Relaxed structures from a DFT study of interstitial F near the interface of amorphous HfO2 on amorphous InGaZn4O7

They can include metastable forms and reference structures, such as a clean host or a free molecule. Learned potentials proposed many of the starting structures, and made any amorphous part.

A periodic cell (FGa11Hf40In11O157Zn44, charge +1), relaxed in r2SCAN:
264
Lattice="11 0 0 0 11 0 0 0 26.5684" pbc="T T T"
O 4.363 8.634 0.122
O 2.932 6.487 0.59
O 0.006 7.196 0.641
In 1.531 2.573 0.79
O 6.702 9.036 0.986
O 9.687 9.573 0.973
Zn 0.128 10.869 1.07
Zn 7.304 7.195 1.227
O 6.151 5.611 1.315
Zn 5.907 1.835 1.37
O 1.252 4.514 1.382
Zn 2.817 8.377 1.401
O 1.83 9.993 1.432
O 5.141 0.029 1.59
In 7.936 10.571 1.63
Zn 4.38 6.063 1.933
O 10.871 1.646 2.01
Zn 3.281 0.072 2.15
Zn 10.17 7.974 2.247
O 7.789 1.489 2.368
O 2.638 1.896 2.431
O 5.429 3.258 2.572
Zn 5.477 9.194 2.6
O 8.904 4.165 2.68
Zn 6.932 4.407 2.687
Ga 9.309 2.399 2.781
O 8.42 7.298 2.842
O 4.184 7.825 2.858
Zn 1.447 5.176 3.144
O 3.436 5.428 3.567
O 7.034 9.978 3.628
Zn 0.991 1.86 3.693
In 3.744 3.242 3.711
O 0.115 6.499 3.679
O 10.276 9.174 3.96
O 3.993 10.577 4.004
In 9.051 5.725 4.149
Zn 5.785 0.295 4.377
O 1.716 3.547 4.393
O 9.97 1.884 4.515
Zn 8.211 8.721 4.516
O 7.09 4.894 4.618
Ga 3.608 7.036 4.597
O 2.192 8.354 4.589
Zn 10.162 10.953 4.733
Ga 0.416 7.941 4.797
O 5.016 2.086 5.03
O 1.295 0.315 5.077
Ga 2.748 10.029 5.174
Zn 6.384 3.366 5.468
O 8.289 7.198 5.709
O 5.067 7.387 5.673
Zn 1.057 4.684 5.881
O 10.059 4.953 5.881
Zn 9.579 3.058 6.11
Zn 6.539 6.15 6.099
O 8.913 10.382 6.116
O 2.409 6.075 6.236
O 6.014 10.861 6.388
Ga 1.207 1.339 6.645
O 0.117 7.913 6.604
O 7.778 2.411 6.731
Zn 5.395 8.986 6.71
Zn 4.678 1.319 6.77
Ga 7.703 0.495 6.94
O 0.485 2.985 6.907
O 5.387 4.499 6.88
O 3.314 9.481 6.885
O 2.87 1.114 7.418
Zn 3.722 5.256 7.447
In 9.498 6.55 7.353
Zn 10.211 9.544 7.382
Zn 2.011 7.638 7.543
O 0.157 0.254 7.712
O 7.676 5.484 7.978
O 6.391 8.324 8.311
In 6.613 3.622 8.416
O 5.243 1.999 8.524
Ga 2.683 10.429 8.47
Zn 0.67 3.863 8.704
O 7.742 0.252 8.754
O 10.746 5.568 8.763
O 3.521 6.863 8.802
O 9.441 8.361 8.77
O 2.642 4.1 8.861
O 1.508 9.04 8.871
Zn 3.338 2.316 9.243
Zn 4.67 8.32 9.372
Ga 0.272 0.882 9.452
Zn 5.775 0.491 9.584
In 6.785 6.419 9.595
O 4.225 10.205 9.6
O 10.698 2.559 9.775
In 7.755 9.315 9.799
O 2.077 0.725 9.855
O 5.377 4.866 10.027
In 0.001 8.88 10.341
O 7.391 3.088 10.405
In 3.314 5.49 10.399
O 10.177 10.82 10.418
Zn 8.257 1.311 10.466
Ga 10.321 5.877 10.502
O 6.076 7.964 10.803
O 8.462 6.102 10.896
O 4.091 2.029 11.104
O 6.891 10.929 11.077
O 0.556 7.07 11.171
Zn 5.605 3.315 11.357
O 8.958 8.844 11.518
In 3.375 10.906 11.528
Zn 8.416 4.249 11.649
Zn 10.73 2.576 11.729
O 10.428 4.499 11.736
O 2.295 4.562 11.998
O 1.672 9.688 12.002
O 3.754 6.83 12.092
O 9.078 1.532 12.307
Zn 2.686 2.649 12.33
Zn 9.511 10.58 12.287
Zn 2.083 7.841 12.356
Ga 5.239 7.861 12.485
Zn 8.366 7.362 12.584
O 4.798 9.646 12.644
O 1.01 1.724 12.857
Zn 6.484 10.726 12.948
O 5.169 3.957 13.148
Zn 0.583 5.366 13.111
O 6.569 7.015 13.433
O 3.618 0.695 13.53
Zn 3.526 5.095 13.474
O 8.175 4.069 13.554
Zn 1.199 10.646 13.726
O 6.565 1.564 13.758
Ga 8.3 2.246 13.905
O 9.579 6.625 13.921
O 1.464 6.944 13.944
O 10.284 9.876 13.908
Zn 6.482 5.036 14.017
O 2.889 3.044 14.314
O 7.286 9.57 14.281
Zn 10.835 8.029 14.402
Hf 4.79 2.17 14.613
O 10.913 4.185 14.609
Zn 4.106 10.066 14.573
Hf 0.979 2.468 14.857
O 4.532 8.178 14.931
O 2.304 9.443 15.005
O 9.516 1.57 15.15
O 3.374 5.585 15.296
Hf 9.306 5.2 15.366
Hf 8.852 10.333 15.4
O 1.115 0.609 15.47
Hf 6.61 7.865 15.522
O 7.301 5.894 15.597
Hf 2.619 7.399 15.781
O 4.786 0.645 15.965
O 5.138 3.588 16.004
O 8.141 3.72 16.181
O 0.671 7.934 16.241
O 8.546 8.369 16.167
O 7.604 0.563 16.457
O 1.715 3.094 16.631
O 10.331 9.999 16.67
Hf 3.304 4.35 16.935
Hf 1.434 10.179 16.927
O 5.514 6.705 17.027
O 6.1 9.273 16.992
O 9.839 6.032 17.126
Hf 8.707 2.129 17.293
Hf 6.593 4.776 17.393
O 3.013 8.682 17.393
Hf 5.914 0.259 17.622
O 2.358 5.992 17.632
Hf 10.133 8.05 17.559
O 1.988 0.703 18.031
O 10.205 3.497 17.976
Hf 4.827 8.185 18.175
O 10.191 1.022 18.255
O 7.252 2.981 18.395
O 4.808 4.391 18.395
Hf 0.916 2.298 18.456
O 7.713 5.793 18.722
O 0.439 9.403 18.661
O 2.422 3.72 18.941
O 4.759 10.115 18.87
O 7.59 0.496 18.984
O 8.862 8.766 19.054
O 5.102 1.606 19.174
Hf 9.609 5.143 19.165
O 0.231 6.913 19.292
F 3.894 6.737 19.522
Hf 9.389 10.744 19.624
Hf 1.857 5.678 19.701
O 5.945 7.89 19.879
Hf 4.184 3.27 20.022
O 0.251 4.481 20.292
O 0.714 1.863 20.427
Hf 7.251 2.124 20.424
O 8.761 3.717 20.423
Hf 4.366 0.069 20.539
Hf 7.817 7.827 20.513
Hf 1.007 8.814 20.462
O 2.42 10.308 20.623
O 9.071 1.293 20.914
O 9.079 6.36 21.014
O 5.869 3.54 21.051
O 2.406 7.516 21.15
O 10.853 10.389 21.086
O 3.349 1.724 21.185
O 3.182 4.797 21.17
O 6.189 0.568 21.394
O 8.339 9.641 21.406
Hf 10.285 2.908 21.469
Hf 4.617 7.438 21.53
O 4.734 9.515 21.835
Hf 1.598 0.728 21.884
O 10.885 8.055 22.133
O 5.562 5.864 22.24
O 6.733 8.008 22.337
O 1.054 5.801 22.55
O 7.502 2.539 22.726
Hf 6.554 10.082 22.722
O 1.338 3.024 22.758
Hf 10 6.177 22.813
Hf 9.949 9.962 22.942
O 10.788 1.068 23.018
Hf 6.323 4.188 22.992
O 1.462 9.765 23.048
O 10.054 4.076 23.109
Hf 2.572 4.496 23.058
Hf 1.652 7.661 23.332
O 3.713 7.493 23.367
O 4.429 3.538 23.58
O 8.042 5.554 23.571
O 8.238 10.861 23.682
O 2.465 0.938 23.771
O 8.976 8.14 23.81
O 5.631 0.66 24.25
Hf 7.112 7.247 24.283
Hf 0.333 2.451 24.536
Hf 7.602 1.543 24.616
O 0.015 6.849 24.649
O 6.075 9.02 24.592
O 2.455 5.768 24.731
Hf 4 1.928 24.832
Zn 8.978 4.152 24.88
O 10.713 9.829 24.904
O 7.047 3.597 25.03
Hf 1.806 10.439 25.017
O 9.402 2.162 25.133
O 5.595 6.106 25.143
O 2.16 8.451 25.217
O 2.259 3.047 25.38
Hf 3.904 7.195 25.411
O 10.868 4.22 25.634
Hf 9.906 8.202 25.774
O 3.595 0.125 25.877
O 8.178 7.197 26.049
O 0.795 0.984 26.052
Hf 5.469 10.262 26.134
Zn 5.834 4.454 26.307
Hf 1.063 5.721 26.306
O 7.144 0.535 26.397
O 4.935 2.712 26.424

A periodic cell (FGa11Hf40In11O157Zn44, charge +1), relaxed in r2SCAN:
264
Lattice="11 0 0 0 11 0 0 0 26.5684" pbc="T T T"
O 4.409 8.585 0.139
O 10.952 7.102 0.561
O 2.956 6.457 0.67
In 1.507 2.513 0.83
O 6.784 8.956 0.932
O 9.732 9.488 0.886
Zn 7.355 7.098 1.126
Zn 0.165 10.784 1.057
O 6.189 5.538 1.309
Zn 5.919 1.781 1.441
O 1.886 9.957 1.429
O 1.306 4.463 1.476
Zn 2.877 8.351 1.459
O 5.193 10.965 1.531
In 8.005 10.499 1.597
O 10.883 1.571 2.012
Zn 4.444 6.003 1.974
Zn 3.341 0.046 2.137
Zn 10.18 7.924 2.186
O 7.82 1.437 2.304
O 2.651 1.85 2.459
Zn 5.553 9.132 2.53
O 5.423 3.237 2.582
O 8.925 4.123 2.663
Zn 6.951 4.36 2.688
Ga 9.322 2.357 2.76
O 8.439 7.251 2.789
O 4.252 7.789 2.876
Zn 1.49 5.168 3.219
O 3.47 5.407 3.609
O 0.135 6.503 3.649
O 7.067 9.952 3.587
Zn 1.005 1.835 3.701
In 3.754 3.205 3.731
O 10.278 9.171 3.909
O 4.01 10.57 3.995
In 9.07 5.703 4.116
Zn 5.806 0.241 4.37
O 1.74 3.513 4.437
O 9.978 1.875 4.502
Zn 8.23 8.685 4.456
O 7.119 4.877 4.613
Ga 3.631 7.035 4.603
O 2.208 8.352 4.559
Zn 10.161 10.94 4.707
Ga 0.424 7.952 4.764
O 5.048 2.054 5.024
O 1.293 0.296 5.078
Ga 2.758 10.027 5.156
Zn 6.389 3.356 5.451
O 8.3 7.195 5.671
O 5.068 7.375 5.706
Zn 1.069 4.682 5.906
O 10.073 4.958 5.86
Zn 9.582 3.064 6.089
Zn 6.554 6.142 6.078
O 8.919 10.395 6.097
O 2.401 6.097 6.235
O 6.029 10.842 6.376
Ga 1.206 1.348 6.628
O 0.118 7.938 6.573
O 7.789 2.42 6.719
Zn 5.393 8.982 6.721
Zn 4.695 1.3 6.759
Ga 7.71 0.503 6.923
O 0.475 2.987 6.915
O 5.384 4.503 6.855
O 3.31 9.489 6.874
In 9.494 6.57 7.32
O 2.875 1.132 7.395
Zn 3.739 5.296 7.422
Zn 10.214 9.566 7.355
Zn 2.018 7.675 7.525
O 0.145 0.283 7.705
O 7.66 5.522 7.965
O 6.38 8.347 8.331
In 6.618 3.651 8.39
O 5.259 2.022 8.491
Ga 2.682 10.462 8.455
O 7.735 0.273 8.737
Zn 0.666 3.883 8.699
O 10.727 5.578 8.727
O 9.428 8.393 8.746
O 2.635 4.142 8.822
O 3.529 6.907 8.8
O 1.504 9.076 8.854
Zn 3.344 2.36 9.185
Ga 0.263 0.931 9.434
Zn 4.659 8.372 9.412
Zn 5.774 0.541 9.595
In 6.754 6.465 9.585
O 4.221 10.26 9.579
O 2.066 0.78 9.831
O 10.699 2.603 9.804
In 7.735 9.348 9.786
O 5.368 4.897 10.013
In 10.968 8.942 10.296
Zn 8.292 1.353 10.413
O 7.392 3.119 10.387
In 3.306 5.513 10.369
O 10.138 10.884 10.389
Ga 10.308 5.914 10.457
O 6.059 8.003 10.836
O 8.451 6.128 10.862
O 4.088 2.108 11.03
O 0.545 7.119 11.091
O 6.921 10.987 11.076
Zn 5.597 3.35 11.331
O 8.96 8.879 11.497
In 3.346 10.993 11.51
Zn 8.43 4.269 11.609
O 10.425 4.553 11.719
Zn 10.771 2.63 11.764
O 1.619 9.79 11.948
O 2.27 4.593 11.966
O 3.743 6.865 12.091
Zn 2.085 7.94 12.166
Zn 9.449 10.633 12.247
O 9.089 1.599 12.285
Zn 2.719 2.679 12.347
Zn 8.338 7.381 12.519
Ga 5.188 7.967 12.544
O 4.723 9.757 12.586
Zn 6.405 10.794 12.919
O 1.023 1.821 12.963
O 5.174 4.024 13.146
Zn 0.529 5.468 13.081
Zn 3.517 5.145 13.403
O 6.577 7.057 13.395
O 3.674 0.961 13.457
O 8.193 4.111 13.539
Zn 1.09 10.845 13.685
O 6.532 1.637 13.752
Ga 8.271 2.281 13.848
O 9.597 6.641 13.844
O 1.434 7.105 13.784
Zn 6.517 5.113 13.922
O 10.229 9.984 13.894
O 2.932 3.293 14.345
Zn 10.752 8.124 14.298
O 7.168 9.622 14.276
Hf 4.784 2.253 14.624
O 10.92 4.221 14.624
Zn 4.127 10.278 14.598
O 4.541 8.218 14.727
O 2.247 9.741 14.93
Hf 1.14 2.666 14.957
O 9.329 1.553 15.167
Hf 9.293 5.246 15.325
O 3.428 5.779 15.346
Hf 2.584 7.759 15.438
Hf 8.748 10.373 15.358
Hf 6.537 7.86 15.486
O 0.943 0.821 15.573
O 7.271 5.892 15.573
O 4.764 0.721 15.986
O 2.083 5.747 16.02
O 5.049 3.716 16.084
O 0.604 8.139 16.121
O 8.493 8.353 16.058
O 8.2 3.775 16.236
O 7.524 0.535 16.499
O 10.143 10.093 16.736
O 1.961 3.085 16.808
Hf 1.244 10.264 16.851
O 5.458 6.627 17.018
O 5.929 9.183 16.97
Hf 3.387 4.47 17.122
O 9.845 6.049 17.077
Hf 8.747 2.084 17.227
O 2.91 8.66 17.258
Hf 6.619 4.74 17.378
Hf 10.055 8.046 17.44
Hf 5.864 0.181 17.646
O 10.319 3.545 18.025
O 1.914 0.62 18.113
Hf 4.634 8.063 18.143
O 10.162 1.081 18.345
O 7.237 2.867 18.315
Hf 0.916 2.26 18.537
O 4.883 4.318 18.524
F 3.126 6.218 18.456
O 7.728 5.785 18.72
O 0.316 9.325 18.659
O 8.727 8.641 18.91
O 4.787 9.956 18.947
O 7.528 0.316 18.975
O 5.098 1.526 19.204
O 2.322 3.858 19.169
Hf 9.616 5.104 19.176
O 0.323 6.723 19.304
Hf 9.369 10.586 19.562
O 5.643 7.446 19.838
Hf 4.208 3.25 20.117
Hf 7.236 1.989 20.314
O 8.693 3.598 20.342
Hf 1.752 5.591 20.274
Hf 7.678 7.681 20.333
Hf 1.093 8.764 20.39
O 0.645 1.989 20.537
O 2.421 10.289 20.597
Hf 4.371 10.989 20.567
O 2.701 7.491 20.726
O 10.939 4.634 20.791
O 8.992 1.089 20.863
O 8.984 6.372 20.955
O 5.925 3.419 21.108
O 10.892 10.324 21.054
O 3.34 1.675 21.173
O 3.541 4.914 21.273
O 8.366 9.495 21.277
O 6.178 0.518 21.424
Hf 10.01 2.717 21.598
Hf 4.69 7.361 21.687
Hf 1.592 0.711 21.867
O 4.722 9.435 21.877
O 10.987 7.931 22.045
O 6.714 7.98 22.183
O 1.391 5.844 22.389
O 5.765 5.864 22.62
Hf 10.167 5.896 22.553
O 7.875 2.532 22.663
Hf 6.599 10.033 22.72
O 1.692 3.141 22.919
Hf 9.921 9.842 22.861
O 10.84 1.108 22.968
Hf 6.547 4.051 22.993
O 1.586 9.689 23.027
O 10.285 3.921 23.237
Hf 2.919 4.552 23.215
O 3.604 7.3 23.394
O 8.268 5.461 23.476
Hf 1.572 7.668 23.457
O 4.636 3.431 23.632
O 8.301 10.853 23.559
O 2.416 0.923 23.788
O 8.888 8.202 23.755
Hf 7.11 7.071 24.111
O 5.744 0.571 24.225
Hf 0.52 2.43 24.511
O 10.974 6.705 24.495
O 6.091 8.885 24.515
Hf 7.766 1.469 24.662
O 10.762 9.688 24.778
Hf 4.089 1.828 24.866
Zn 9.137 4.101 24.945
O 2.464 5.657 24.869
O 7.188 3.539 24.987
Hf 1.848 10.393 25.03
O 9.547 2.059 25.137
O 5.606 6.077 25.243
O 2.14 8.374 25.291
O 2.411 2.916 25.528
Hf 3.919 7.127 25.49
Hf 9.862 8.091 25.658
O 10.993 4.082 25.757
O 3.682 10.994 25.79
O 8.185 7.017 25.919
O 0.845 0.882 26.054
Hf 5.579 10.151 26.088
O 7.304 0.36 26.317
Zn 5.915 4.371 26.282
O 5.109 2.577 26.392
Hf 1.095 5.636 26.417

A periodic cell (FGa11Hf40In11O157Zn44, net moment 1 μB), relaxed in r2SCAN:
264
Lattice="11 0 0 0 11 0 0 0 26.5684" pbc="T T T"
O 4.34 8.647 0.182
O 10.943 7.151 0.584
O 2.894 6.514 0.682
In 1.562 2.533 0.786
O 6.75 8.99 0.927
O 9.707 9.535 0.915
Zn 0.155 10.825 1.04
Zn 7.338 7.134 1.141
O 6.169 5.571 1.33
Zn 5.918 1.807 1.397
O 1.325 4.476 1.418
Zn 2.814 8.383 1.506
O 1.817 9.976 1.582
In 7.975 10.533 1.598
O 5.176 10.998 1.572
O 10.908 1.617 1.984
Zn 4.421 6.052 1.957
Zn 3.323 0.058 2.155
Zn 10.172 7.98 2.196
O 7.83 1.46 2.33
O 2.672 1.882 2.431
Zn 5.534 9.15 2.542
O 5.468 3.236 2.591
O 8.948 4.148 2.64
Ga 9.345 2.381 2.736
Zn 6.974 4.384 2.672
O 8.439 7.273 2.793
O 4.235 7.81 2.888
Zn 1.498 5.171 3.168
O 3.476 5.415 3.587
O 0.152 6.503 3.644
O 7.069 9.957 3.584
Zn 1.021 1.847 3.674
In 3.778 3.224 3.708
O 10.283 9.173 3.925
O 4.02 10.586 4.009
In 9.093 5.718 4.103
Zn 5.822 0.265 4.348
O 1.754 3.527 4.404
O 10.004 1.887 4.479
Zn 8.236 8.701 4.464
O 7.153 4.884 4.6
Ga 3.63 7.032 4.61
O 2.212 8.358 4.56
Zn 10.175 10.954 4.7
Ga 0.433 7.951 4.762
O 5.059 2.064 5.01
O 1.307 0.307 5.067
Ga 2.764 10.03 5.152
Zn 6.414 3.357 5.42
O 8.324 7.203 5.671
O 5.083 7.375 5.697
O 10.098 4.965 5.848
Zn 1.09 4.687 5.873
Zn 9.609 3.068 6.065
Zn 6.583 6.151 6.061
O 8.938 10.404 6.093
O 2.429 6.103 6.2
O 6.056 10.833 6.355
Ga 1.227 1.346 6.622
O 0.139 7.937 6.574
Zn 4.721 1.279 6.733
O 7.821 2.422 6.692
Zn 5.415 8.98 6.719
O 5.435 4.521 6.822
Ga 7.724 0.506 6.929
O 0.501 2.989 6.891
O 3.321 9.48 6.865
In 9.525 6.569 7.318
O 2.9 1.123 7.385
Zn 3.784 5.303 7.368
Zn 10.225 9.569 7.353
Zn 2.044 7.68 7.513
O 0.167 0.285 7.703
O 7.709 5.524 7.96
O 6.411 8.336 8.324
O 5.325 2.026 8.424
In 6.678 3.651 8.354
Ga 2.706 10.448 8.448
O 7.772 0.281 8.738
Zn 0.711 3.881 8.672
O 2.683 4.125 8.748
O 10.763 5.57 8.724
O 9.444 8.396 8.745
O 3.563 6.903 8.752
O 1.519 9.071 8.85
Zn 3.391 2.349 9.132
Ga 0.294 0.924 9.437
Zn 4.698 8.35 9.418
In 6.81 6.468 9.585
O 4.255 10.237 9.554
Zn 5.759 0.62 9.672
O 2.095 0.763 9.823
O 10.768 2.611 9.802
In 7.745 9.364 9.786
O 5.428 4.886 9.956
In 3.369 5.487 10.295
In 10.979 8.938 10.295
Zn 8.351 1.342 10.422
O 7.465 3.114 10.357
O 10.162 10.889 10.397
Ga 10.341 5.896 10.458
O 6.095 7.998 10.845
O 4.23 1.99 10.904
O 8.49 6.114 10.866
O 0.56 7.115 11.083
O 6.962 10.989 11.078
Zn 5.658 3.321 11.254
O 8.977 8.878 11.505
In 3.38 10.925 11.471
Zn 8.445 4.268 11.644
O 10.464 4.554 11.74
Zn 10.854 2.644 11.757
O 2.433 4.446 11.864
O 1.629 9.766 11.93
O 3.752 6.894 11.99
Zn 2.071 7.904 12.185
O 9.178 1.603 12.299
Zn 2.846 2.599 12.31
Zn 9.487 10.62 12.275
Zn 8.331 7.378 12.532
Ga 5.206 7.942 12.581
O 4.774 9.756 12.586
Zn 6.504 10.712 12.925
O 1.105 1.858 12.966
O 5.167 3.911 13.041
Zn 3.566 5.175 13.24
Zn 0.376 5.512 13.182
O 3.711 1.019 13.332
O 6.587 6.989 13.393
O 8.169 4.098 13.556
Zn 1.143 10.779 13.688
O 6.667 1.545 13.753
O 9.622 6.648 13.848
O 1.443 7.036 13.799
Ga 8.372 2.275 13.872
O 10.249 9.977 13.93
Zn 6.429 5.024 14.018
O 7.268 9.579 14.302
Zn 10.79 8.125 14.36
Hf 4.907 2.18 14.526
Zn 4.134 10.227 14.587
O 2.984 3.2 14.678
O 10.905 4.221 14.665
O 4.626 8.233 14.693
O 2.293 9.638 14.858
Hf 1.061 2.575 14.978
O 3.67 5.765 15.01
O 9.445 1.611 15.228
Hf 9.276 5.27 15.367
Hf 2.678 7.6 15.435
O 1.032 0.717 15.527
Hf 6.578 7.878 15.517
Hf 8.835 10.313 15.465
O 7.274 5.921 15.593
O 5.343 3.713 15.817
O 4.787 0.684 15.917
O 0.666 8.081 16.121
O 8.559 8.351 16.136
O 8.188 3.805 16.238
O 7.577 0.517 16.535
Hf 3.38 4.311 16.527
O 2.24 5.953 16.615
O 1.731 3.139 16.844
O 10.267 10.048 16.823
Hf 1.377 10.195 16.866
O 5.434 6.664 17.02
O 5.982 9.197 17.018
O 9.81 6.04 17.109
Hf 8.713 2.141 17.239
O 3.015 8.731 17.151
Hf 6.543 4.764 17.338
Hf 5.841 0.168 17.632
Hf 10.218 7.992 17.552
O 1.843 0.672 18.121
O 10.188 3.544 18.107
O 4.61 4.269 18.206
Hf 4.61 8.061 18.174
O 7.147 2.883 18.291
O 10.064 1.081 18.375
Hf 0.828 2.307 18.578
O 0.634 9.167 18.641
O 7.641 5.787 18.698
O 4.692 10.009 18.938
O 7.382 0.31 19.032
F 3.177 6.648 19.034
O 8.85 8.671 19
O 5.034 1.59 19.185
Hf 9.509 5.144 19.196
O 0.169 6.656 19.263
O 2.095 3.893 19.369
Hf 9.222 10.674 19.609
O 5.641 7.528 19.894
Hf 4.064 3.364 19.986
Hf 7.082 2.064 20.295
Hf 1.627 5.637 20.339
O 8.537 3.653 20.382
Hf 7.64 7.784 20.379
Hf 1.053 8.92 20.525
Hf 4.302 0.089 20.551
O 0.455 2.031 20.569
O 2.355 10.43 20.687
O 8.831 1.161 20.896
O 10.773 4.695 20.874
O 5.792 3.523 21.049
O 8.842 6.402 21
O 10.743 10.384 21.043
O 3.244 1.814 21.072
O 2.462 7.591 21.198
O 3.45 4.96 21.332
O 8.222 9.584 21.316
O 6.057 0.628 21.479
Hf 9.847 2.782 21.623
Hf 4.624 7.396 21.72
O 4.687 9.489 21.828
Hf 1.52 0.893 21.894
O 10.871 7.913 22.055
O 6.649 8.02 22.249
O 1.273 5.756 22.473
Hf 10.064 5.947 22.581
O 7.774 2.589 22.704
O 5.689 5.915 22.671
Hf 6.524 10.084 22.72
O 1.553 3.011 22.875
Hf 9.891 9.889 22.926
Hf 6.424 4.091 22.968
O 1.333 9.709 22.996
O 10.76 1.109 23.056
Hf 2.777 4.45 23.233
O 10.172 3.932 23.298
Hf 1.588 7.651 23.367
O 8.188 5.509 23.518
O 3.655 7.47 23.48
O 4.551 3.433 23.613
O 8.233 10.905 23.591
O 2.568 0.813 23.685
O 8.845 8.253 23.796
Hf 7.047 7.127 24.154
O 5.67 0.623 24.272
O 10.957 6.767 24.515
Hf 0.323 2.514 24.554
O 6.059 8.964 24.556
Hf 7.673 1.521 24.67
O 2.445 5.707 24.832
Hf 4.036 1.827 24.867
O 10.67 9.794 24.863
O 7.063 3.586 24.995
Zn 8.994 4.204 24.991
Hf 1.775 10.426 24.953
O 9.422 2.123 25.248
O 2.083 8.443 25.242
O 5.562 6.155 25.306
O 2.301 2.988 25.384
Hf 3.87 7.196 25.514
Hf 9.844 8.127 25.672
O 10.871 4.182 25.776
O 3.588 0.049 25.865
O 8.172 7.039 25.945
O 0.828 0.941 26.028
Hf 5.505 10.2 26.123
Zn 5.824 4.417 26.303
O 7.199 0.462 26.369
O 4.962 2.649 26.432
Hf 1.051 5.692 26.381
